Computed values

Compound, Space group, Case, Method, Calculated E_g^dir [eV]
Bi3SeTe2, #156, "(0001) biaxial strain, ε = -2.4%", r2SCAN+D4, 0.325